DFT results

AlN(10-10), with one OH on each top Al and one H on each top N, Cl atom (bonded to Zr; one of 4 alike) of intact adsorbed ZrCl4, coverage 1.08 per nm² by r2SCAN+rVV10 (remark: the surface is metastable, as it has a lower form) => interatomic distance between bonded Cl and Zr atoms 2.36 Å, perpendicular height above the outermost heavy atom of the adsorbate-free substrate 3.1 Å